DFT results

According to scalar-relativistic r2SCAN, a single gas-phase pair of neutral Ag and Lu atoms (lowest electronic state found, head-on collision, vs. center-of-mass energy) (remark: not checked against measurements) has a classical turning point at 1000 eV of 0.718 Å and a classical turning point at 3000 eV of 0.530 Å.